Crystal  System  Method  Remark  Result
H$_{3}$O⁺-mediated Si–N hydrolysis in the SiN_x cluster model Si(NH$_{2}$)$_{2}$F-N(SiH$_{3}$)$_{2}$ in aqueous acid  3 extra explicit H2O, [etchant] = 1 M, associative pathway  r²SCAN-D4/SMD//B3LYP-D4  this method missed its lab check  ΔG(separated reactants → reactant complex) at 25 °C 7.3 kJ/mol; Gibbs energy of activation Δ‡G for TS1 measured from the isolated reactants (formation of the Si-O bond, 25 °C) 21.3 kJ/mol; G$_{rel}$ of the 1st intermediate (adduct, T = 25 °C, referenced to separated reactants) -7.5 kJ/mol; ΔG of TS2 vs. separated reactants (H transfer, 25 °C) -3.3 kJ/mol; Gibbs free energy change from the separated reactants to the second intermediate, an adduct, at 25 °C -10.5 kJ/mol; G(INT3, adduct) − G(separated reactants) at 25 °C -63.1 kJ/mol
aqueous cleavage of the Si-O bond of SiF2-O in the ring SiF2O(SiH2O)4 (a cluster model of SiO2) by H3PO4  3 extra explicit H2O, [etchant] = 1 M, associative pathway  ωB97M-V/SMD//B3LYP-D4  this method missed its lab check  ΔG(separated reactants → reactant complex) at 25 °C 21.9 kJ/mol; Gibbs energy of activation Δ‡G for TS1 measured from the isolated reactants (formation of the Si-O bond, 25 °C) 25.3 kJ/mol; G$_{rel}$ of the 1st intermediate (adduct, T = 25 °C, referenced to separated reactants) 20.0 kJ/mol; Gibbs free energy change from the separated reactants to the second intermediate, an adduct, at 25 °C 44.1 kJ/mol; ΔG‡ for Si-O bond cleavage via TS3 measured from the separated reactants at 25 °C 49.5 kJ/mol; ΔG$_{PC}$ relative to isolated reactants (T = 25 °C) 46.3 kJ/mol
aqueous cleavage of the Ga-O bond of Ga(OH)2(H2O)-OIn(OH)2(H2O) (a cluster model of an oxide of In, Ga, Zn or Sn, such as IGZO or ITO) by H2O2 (keeping its O-O bond)  3 additional explicit water molecules, 1 M etchant, pathway in which the metal first binds the incoming group  ωB97M-V/C-PCM//B3LYP-D4  this method missed its lab check; includes the metal's uptake of water; the metal may hold too few waters; forms with a further bridge, which can be much lower, were left out  ΔG(separated reactants → reactant complex) at 25 °C -47.0 kJ/mol; G(TS1) − G(separated reactants) for Ga–O bond formation with H transfer at 25 °C -20.5 kJ/mol; free energy at 25 °C of the intermediate with the bond unbroken and a new non-aqua ligand on the metal centre, relative to the isolated reactants -38.2 kJ/mol; free energy of the second transition state (Ga–O bond breaking) relative to the isolated reactants at 25 °C -4.1 kJ/mol; ΔG$_{PC}$ relative to isolated reactants (T = 25 °C) -24.9 kJ/mol
aqueous oxidation of the Si-C bond of Si(OSiH3)3-CH3 (a cluster model of a low-k organosilicate) by peracetic acid  microsolvated by 3 additional H2O, c(etchant) = 1 mol/L, oxidation in multiple steps  ωB97M-V/C-PCM//B3LYP-D4  this method missed its lab check  ΔG(separated reactants → reactant complex) at 25 °C 33.0 kJ/mol; ΔG(separated reactants → intermediate adduct) at 25 °C 98.4 kJ/mol; ΔG$_{PC}$ relative to isolated reactants (T = 25 °C) -304.9 kJ/mol